We ran r²SCAN+rVV10 on the band of the Si-O stretch of OH bonded to Si (one mode per cell) at the reacting site after the step O-H* + (O)2Hf(NEtMe)2* → (O)3Hf(NEtMe)* + HNEtMe (earlier: Hf(NEtMe)4 binds at O-H and loses NEtMe as HNEtMe, then the grafted group loses NEtMe as HNEtMe to another O-H) on amorphous SiO2 with 4.1 OH per nm² (1.5 nm² cell) (remark: such values missed their lab check in r2SCAN+rVV10; one small patch, and a learned potential made the glass; the product may have lower forms) and found that its wave number (harmonic) is 1027 cm-1 and its vibrational wavenumber in the harmonic approximation with hydrogen exchanged for deuterium is 999 cm-1.